crystal & space group & system & theory & remark & result \\
\hline
InAlPSb & P3m1 & - & SevenNet-0 (machine-learned potential) & - & min. optical phonon freq. at Γ (imag. as negative) 60.84 cm⁻¹ \\
TaCo2Al5 & I4/mmm & - & HSE06 hybrid DFT & - & average volume per atom 13.4 Å^3/atom \\
thortveitite-type indium germanate & - & - & DFT-LDA & doubtful: it includes the strain energy of another functional's geometry & ΔE_f -1.98 eV/atom \\
Pt3AgCu4 & Pmm2 & -3% uniaxial deformation along [010] & r2SCAN+D3(BJ)-ATM & - & density of electronic states g(E) within roughly 0.2 eV on either side of the Fermi level 0.442 states/eV per atom; σ (uniaxial, tension positive) -1.754 GPa \\
CoPtNi2Si4 & I4mm & I4mm ordering, 20% unlike pairs & SevenNet-0 (machine-learned potential) & doubtful: it relaxed to a cell whose proportions differ from the given one's by over 8% & average volume per atom 12.4 Å^3/atom \\
Mg3Pd4Ga2 & P-3m1 & - & SOGGA & - & average volume per atom 15.1 Å^3/atom \\
Mg3ZnSeS2Te & C2 & - & MS-PBEl & doubtful: it includes the strain energy of another functional's geometry & energy difference ΔE with respect to the Pmm2 arrangement having 57% dissimilar-atom pairs -2.815 meV/atom \\
NaScTi2O6 & R3 & - & SevenNet-l3i5+D3(BJ) (machine-learned potential) & - & B_0 136 GPa \\
Sc5Zn4Al & P4/mmm & - & r2SCAN+SOC & - & average volume per atom 18.6 Å^3/atom \\
gamma-lead tetragermanate & - & +3.6% uniaxial deformation along [100] & DFT (PBEsol) & doubtful & hole effective mass (harmonic mean over directions) 2.823 m_0 \\
PbCd2SSe2 & Cm & - & DFT (PBEsol) & - & computed VBM–CBM gap 1.57 eV \\
Hf2VIn & P4/mmm & - & DFT (PBEsol) & - & density of electronic states g(E) within roughly 0.2 eV on either side of the Fermi level 1.041 states/eV per atom; mean carrier speed at the Fermi energy 2.872 10⁵ m/s \\
Li2MgZnN2 & R3m & - & DFT (PBEsol) & - & computed E_g^dir 1.410 eV \\
ordered Si0.5Ge0.5O2 & P21/c & - & DFT (PBEsol) & - & CBM effective mass 0.36 m_0 \\
Li2Al2SeTe3 & C2 & - & r2SCAN meta-GGA & - & average volume per atom 28.2 Å^3/atom \\
VNbCo6 & P-6m2 & fixed VCrCo6 cell & HSE06 hybrid DFT & - & density of electronic states g(E) within roughly 0.2 eV on either side of the Fermi level 0.438 states/eV per atom \\
lithium metaarsenite (LiAsO2) & P4/nmm & - & DFT (PBEsol) & - & average volume per atom 11.0 Å^3/atom \\
Rb2ZrBr5Cl & I4mm & - & r2SCAN meta-GGA & - & ΔE_f -2.04 eV/atom \\
C18Br6 & Fdd2 & P = 4.5 GPa & evGW@r2SCAN & - & computed VBM–CBM gap 2.31 eV \\
TaNbW2Ru4Co8 & I4mm & - & r2SCAN meta-GGA & - & density of electronic states g(E) within roughly 0.4 eV on either side of the Fermi level 0.789 states/eV per atom \\
Ga3PAsSb & P3m1 & P3m1 ordering, 17% unlike pairs & r2SCAN-L & doubtful: it includes the strain energy of another functional's geometry & ΔE_f -0.32 eV/atom \\
ScGaAl2As4 & C2/m & - & DFT (PBEsol) & - & average volume per atom 18.9 Å^3/atom \\
MoNi5Si6 & P4mm & - & DFT (PBEsol) & - & mass density 6.523 g/cm^3; mean NN distance 2.337 Å; a-axis length 3.132 Å; length of lattice vector c 14.48 Å; average distance from the Mo site to its 6 nearest neighbors 2.510 Å \\
LaCrC2 & Amm2 & at 8 GPa & BLYP & - & magnetic moment 0.30 μ_B/atom \\